formula & symmetry & method & energy of mixing from BeSnPBi and BeSnPSb in the Cc structure [meV/atom] \\
\hline
Be$_{2}$Sn$_{2}$P$_{2}$BiSb & P1, #1 & MACE-MPA-0 (machine-learned potential) & 2.331 \\